Simulation summary

Ru3Ti3AsP2 in P3, trigonal
functional: PBEsol with the coupling to phonons
Sommerfeld coefficient: 50.43 mJ/(mol K²)